First-principles data

Crystal & Space group & System & Theory & Remark & Lowest plasmon energy ħω_p (highest-conductivity or averaged polarization) [eV] \\
\hline
Lu$_5$Zr$_2$TiN$_8$ & R$\bar{3}$m, no. 166 & - & r2SCAN, for the best-conducting or the mean polarisation & - & 1.87 \\
Na3SnBi2 & Pmma & - & r2SCAN+rVV10, for the best-conducting or the mean polarisation & - & 3.60 \\
Na$_2$Cu$_3$Se$_3$ & Cmcm, no. 63 & - & r2SCAN+rVV10, for the best-conducting or the mean polarisation & - & 1.81 \\
Ca3NdTbTe2Se3 & R3m & - & r2SCAN+rVV10, for the best-conducting or the mean polarisation & above a zero of ε1 at 0.23 eV that is too damped to count & 1.68 \\
K5Sr2O2 & P4/mmm & wavelength: 633, thickness: 10 & r2SCAN, for the best-conducting or the mean polarisation & - & 2.96 \\
MgPd$_5$S & P4/mmm, no. 123 & - & r2SCAN, for the best-conducting or the mean polarisation & above a zero of ε1 at 0.52 eV that is too damped to count & 17.35 \\
Ba$_2$BiO & Fd$\bar{3}$m, no. 227 & - & r2SCAN+rVV10, for the best-conducting or the mean polarisation & above a zero of ε1 at 0.23 eV that is too damped to count & 9.10 \\
SrCuAsH & P4/nmm, no. 129 & - & r2SCAN+rVV10, for the best-conducting or the mean polarisation & - & 1.62 \\
PtTe & P6$_3$/mmc, no. 194 & - & r2SCAN+rVV10, for the best-conducting or the mean polarisation & above a zero of ε1 at 3.08 eV that is too damped to count & 12.80 \\
Ta$_3$Zn$_3$N & Fd$\bar{3}$m, no. 227 & - & r2SCAN, for the best-conducting or the mean polarisation & above a zero of ε1 at 0.70 eV that is too damped to count & 18.14 \\
Sc$_{3}$NaO$_{3}$N & Pm-3m & - & r2SCAN, for the best-conducting or the mean polarisation & - & 2.20 \\
Zr$_2$PTe$_2$ & R$\bar{3}$m, no. 166 & - & r2SCAN+D4, for the best-conducting or the mean polarisation & above a zero of ε1 at 1.35 eV that is too damped to count & 17.91 \\
KPo$_4$Te$_3$ & Pm$\bar{3}$m, no. 221 & - & r2SCAN, for the best-conducting or the mean polarisation & - & 4.73 \\
Ga$_2$TaO$_3$ & P$\bar{3}$1m, no. 162 & - & r2SCAN+rVV10, for the best-conducting or the mean polarisation & - & 4.20 \\
MnPtSb & F$\bar{4}$3m, no. 216 & - & r2SCAN, for the best-conducting or the mean polarisation & - & 1.62 \\
Ba$_2$Ag$_{17}$ & R$\bar{3}$m, no. 166 & - & r2SCAN, for the best-conducting or the mean polarisation & - & 3.52 \\